With GGA-PBE, we obtain for AlGa2BNP3 [Pm] (remark: doubtful: it includes the strain energy of another functional's geometry) a formation energy from the elements of -0.37 eV atom⁻¹.